Simulation summary

crystal, case, functional, remark, "E(+2/+1) − Ev, orthorhombic Hf₀.₅Zr₀.₅O₂ [eV]", "E(+1/0) − Ev, orthorhombic Hf₀.₅Zr₀.₅O₂ [eV]"
an O vacancy with added NH near the interface of orthorhombic Hf0.5Zr0.5O2(100) on amorphous Al2O3, 0.7 Å into the amorphous Al2O3 from interface 1, TASK, one site in one model; the same calculation in HSE06 missed its lab check, 0.61, 1.42